SiOCH, modeled as methylated amorphous SiO2 with 2.8 Si-CH3 and 1.4 OH per nm², reaction O-H* + Ru(tmm)(CO)3 → O-Ru(CO)3(tmm·H)* (Ru(tmm)(CO)3 = tricarbonyl(trimethylenemethane)ruthenium) at a full inhibitor layer of benzoic acid (bound by PhCOOH + OH* → C7H5O2* + H2O; 0.7 per nm²), in-plane cell area 1.45 nm², pressure of the gas 10 Pa by transition-state theory on optB88-vdW//r²SCAN+rVV10 (remark: not checked against measurements; one patch of a glass that a learned potential made; the slab may have a lower form; with estimated vibrations) -> log10 of the first-order rate constant for reaction of the adsorbed species, in s⁻¹, at 250 °C -4.1
amorphous Si3N4 film surface with NH2 and NH site densities of 4.3 and 4.3 nm⁻², respectively, reaction [CH3O3S]* + Ru(EtCp)2 → EtCp* + [CH3O3S]Ru(EtCp) (Ru(EtCp)2 = bis(ethylcyclopentadienyl)ruthenium) at a full inhibitor layer of methanesulfonic acid (bound by MeSO3H + NH2* → CH3SO3* + NH3; 3.4 per nm²), in-plane cell area 1.16 nm², pressure of the gas 10 Pa by transition-state theory on optB88-vdW//r²SCAN+rVV10 (remark: not checked against measurements; from a constrained structure, not a true saddle; its edge-sharing tetrahedra may be unusually reactive; one patch of a glass that a learned potential made; the slab has a lower form; with estimated vibrations) -> log10 of the first-order rate constant for reaction of the adsorbed species, in s⁻¹, at 250 °C -43.2